the reaction Cu(hfac)2* → Cu(CF3C(O)CC(CF3)O)(hfac)* + H* on Cu(111), hfac: hexafluoroacetylacetonate | harmonic transition-state theory on rev-vdW-DF2 (remark: this method missed its lab check on barriers; the barrier may be too low, as DFT didn't follow the whole path) | base-10 logarithm of the forward reaction rate constant in s⁻¹ at 200 °C 1.7 | base-10 logarithm of the forward reaction rate constant in s⁻¹ at 300 °C 3.6 | base-10 logarithm of the forward reaction rate constant in s⁻¹ at 400 °C 5.0 | log10 of the backward rate constant in site⁻¹ s⁻¹ at 300 °C and unit coverages 6.2 | log10 of the reaction probability per gas-surface collision at 300 °C -0.2
gas-phase DEA channel Ir(OH)₂ + e⁻ → Ir(OH)⁻ + OH | CCSD(T)//ωB97X-D3(BJ) (remark: not checked against measurements; a ground state's spin is unsure) | Eth (thermochemical, 0 K) 2.63 eV